We ran rev-vdW-DF2 on Ru(C2H4)Cp(CO)2 adsorbed on Ru(10-11) (remark: a ligand is bound by another atom than usual; some starts fell apart, so it may be short-lived) and found that its d$_{min}$(Ru_ads-Ru_surf) is 2.63 Å, its closest C(ads)–Ru(surf) contact is 2.00 Å, its longest Ru-C bond length in the adsorbate is 2.51 Å, its length of the longest C-C bond within the adsorbed species is 1.48 Å, its Ru-H bond length of the adsorbed species is 2.01 Å and its Ru-O bond length of the adsorbed species is 2.26 Å.